Computed values

We ran r²SCAN with a full core hole on an O atom (neighbours Ga at 1.88 Å (which has 4 O), Zn at 1.93 Å (4 O), Zn at 2.08 Å (4 O), Zn at 2.11 Å (4 O); 2.5 Å from the defect) at an O vacancy (charge +2; the missing O was bonded to 1 In, 1 Ga and 2 Zn; nearest metals Zn at 2.1 Å, In at 2.2 Å, Zn at 2.3 Å, Ga at 2.6 Å and Ga at 3.6 Å) in InGaZnO4 quenched into the amorphous state at 3 K ps⁻¹ (1 eV broadening, energy scale calibrated to ZnO's measured peak) (remark: such values missed their lab check; a learned potential made the glass; includes a lasting rearrangement of the glass) and found that its O K-edge onset energy (σ = 0.25 Mb) is 532.37 eV, its intensity-weighted mean energy of the O K-edge absorption (528–548 eV) is 538.82 eV, its position of the 1st of 3 absorption peaks at the O K edge is 534.2 eV, its hν at the 2nd of 3 O K-edge absorption maxima is 536.4 eV and its photon energy at the 3rd of 3 O K-edge absorption maxima is 543.0 eV.

We ran r²SCAN with a full core hole on an O atom (neighbours Ga at 1.83 Å (which has 4 O), Ga at 1.89 Å (4 O), In at 2.20 Å (5 O)) in amorphous InGaZnO_x (In/Ga/Zn molar ratio 1/4/1) (defect-free, quenched sample 3, 1 eV broadening, energy scale calibrated to ZnO's measured peak) (remark: such values missed their lab check; a learned potential made the glass) and found that its O K-edge onset energy (σ = 0.25 Mb) is 532.55 eV, its intensity-weighted mean energy of the O K-edge absorption (528–548 eV) is 538.48 eV, its position of the 1st of 4 absorption peaks at the O K edge is 533.9 eV, its hν at the 2nd of 4 O K-edge absorption maxima is 536.5 eV, its photon energy at the 3rd of 4 O K-edge absorption maxima is 539.3 eV and its O K-edge NEXAFS peak position (4th of 4) is 545.5 eV.

When a random O atom in amorphous oxide of In and Ga in the atomic ratio 2:1 (defect-free) is calculated with r²SCAN with half a core hole (remark: such values missed their lab check; a learned potential made the glass), the site-averaged O K-edge XANES onset energy (64 sites, 0.25 Mb cross-section criterion, 1 eV broadening, energy scale aligned with the measured ZnO peak) is 531.84 eV, the lowest O K-edge XAS onset energy among 64 sites (at a cross section of 0.25 Mb, broadened by 1 eV, aligned to the experimental ZnO peak) is 530.31 eV, the photon energy at which the O K-edge absorption cross-section rises to 0.25 Mb (highest of 64 sites, 1 eV broadening, calibrated on the experimental ZnO peak) is 533.15 eV, the 1σ width of the distribution of O K-edge absorption onset energies over 64 sites is 0.54 eV, the O K-edge absorption onset averaged over the 10 sites bonded to 2 In and 1 Ga (0.25 Mb threshold, 1 eV broadening, calibrated to the measured ZnO peak) is 531.70 eV and the O K-edge absorption onset averaged over the 10 sites bonded to 2 In and 2 Ga (0.25 Mb threshold, 1 eV broadening, calibrated to the measured ZnO peak) is 532.41 eV.

We ran r²SCAN with a full core hole on an O atom (neighbours Ga at 1.87 Å (which has 4 O), Ga at 1.88 Å (4 O), Ga at 1.91 Å (4 O)) in amorphous Ga-Zn oxide (Ga:Zn = 1:2) (defect-free, quenched sample 3, 1 eV broadening, energy scale calibrated to ZnO's measured peak) (remark: such values missed their lab check; a learned potential made the glass) and found that its O K-edge onset energy (σ = 0.25 Mb) is 533.28 eV, its intensity-weighted mean energy of the O K-edge absorption (528–548 eV) is 538.52 eV, its position of the 1st of 2 absorption peaks at the O K edge is 536.1 eV and its hν at the 2nd of 2 O K-edge absorption maxima is 546.2 eV.

When an O atom (of a hydroxyl; neighbours In at 2.12 Å (which has 5 O), In at 2.14 Å (5 O), In at 2.63 Å (6 O); H at 0.991 Å; 0.99 Å from the defect) at interstitial H (charge +1; as a hydroxyl; nearest metals Ga at 2.6 Å, In at 2.7 Å, In at 2.8 Å, In at 2.9 Å and Zn at 3.3 Å) in amorphous InGaZnO_x (In/Ga/Zn molar ratio 5/1/6) (1 eV broadening, energy scale calibrated to ZnO's measured peak) is calculated with LAK with a full core hole on r²SCAN geometries (remark: such values missed their lab check; a learned potential made the glass), the O K-edge onset energy (σ = 0.25 Mb) is 533.36 eV, the intensity-weighted mean energy of the O K-edge absorption (528–548 eV) is 539.25 eV, the position of the 1st of 3 absorption peaks at the O K edge is 534.4 eV, the hν at the 2nd of 3 O K-edge absorption maxima is 538.3 eV and the photon energy at the 3rd of 3 O K-edge absorption maxima is 545.4 eV.

When an O atom (neighbours Zn at 1.93 Å (which has 4 O), In at 2.06 Å (5 O), In at 2.19 Å (6 O), In at 2.52 Å (5 O)) in amorphous oxide of In and Zn in the atomic ratio 1:1 (defect-free, quenched sample 6, rearranged to a lower form, 1 eV broadening, energy scale calibrated to ZnO's measured peak) is calculated with LAK with a full core hole on r²SCAN geometries (remark: such values missed their lab check; a learned potential made the glass), the O K-edge onset energy (σ = 0.25 Mb) is 530.76 eV, the intensity-weighted mean energy of the O K-edge absorption (528–548 eV) is 538.28 eV, the position of the 1st of 4 absorption peaks at the O K edge is 532.4 eV, the hν at the 2nd of 4 O K-edge absorption maxima is 534.0 eV, the photon energy at the 3rd of 4 O K-edge absorption maxima is 538.8 eV and the O K-edge NEXAFS peak position (4th of 4) is 545.0 eV.

We ran r²SCAN with half a core hole on an O atom (neighbours Zn at 1.93 Å (which has 5 O), In at 2.13 Å (5 O), In at 2.23 Å (6 O), In at 2.61 Å (6 O)) in amorphous InGaZnO_x (In/Ga/Zn molar ratio 2/2/1) (defect-free, quenched sample 8, 1 eV broadening, energy scale calibrated to ZnO's measured peak) (remark: such values missed their lab check; a learned potential made the glass) and found that its O K-edge onset energy (σ = 0.25 Mb) is 531.08 eV, its intensity-weighted mean energy of the O K-edge absorption (528–548 eV) is 538.54 eV, its position of the 1st of 6 absorption peaks at the O K edge is 532.5 eV, its hν at the 2nd of 6 O K-edge absorption maxima is 534.4 eV, its photon energy at the 3rd of 6 O K-edge absorption maxima is 537.8 eV and its O K-edge NEXAFS peak position (4th of 6) is 539.2 eV.

We ran r²SCAN with half a core hole on an O atom (neighbours Ga at 1.80 Å (which has 5 O), In at 2.04 Å (6 O), Zn at 2.13 Å (6 O)) in amorphous InGaZnO_x (In/Ga/Zn molar ratio 2/3/1) (defect-free, quenched sample 1, 1 eV broadening, energy scale calibrated to ZnO's measured peak) (remark: such values missed their lab check; a learned potential made the glass) and found that its O K-edge onset energy (σ = 0.25 Mb) is 531.87 eV, its intensity-weighted mean energy of the O K-edge absorption (528–548 eV) is 539.11 eV, its position of the 1st of 4 absorption peaks at the O K edge is 534.6 eV, its hν at the 2nd of 4 O K-edge absorption maxima is 538.6 eV, its photon energy at the 3rd of 4 O K-edge absorption maxima is 540.2 eV and its O K-edge NEXAFS peak position (4th of 4) is 544.8 eV.